Q: What does PBEsol ΔSCF on r²SCAN+rVV10 geometries give for a surface Ir atom (bonded to 9 Ir, and to F of the adsorbate; 1.2 Å below the adsorbate-free surface's top heavy atom) beside intact adsorbed ClF3 on 0.25 ML O(fcc)/Ir(111)-(2×2) (surface coverage 0.98 nm⁻²) (remark: its lab check passed, but had no case like this; partly dissociated, with a bond stretched by over 18%; at best metastable, as a reacted form is lower)?
A: The Ir 4f7/2 XPS peak position on a Fermi-referenced binding-energy scale calibrated with one measured line is 60.61 eV and the Ir 4f7/2 BE shift from the substrate signal is -0.20 eV.